DFT results

Within AM05, La2SeSO2 in Cmc21 (remark: doubtful: it includes the strain energy of another functional's geometry) is found to have an energy of mixing from LaSO and LaSeO in the Cmce structure of 3.086 meV/atom.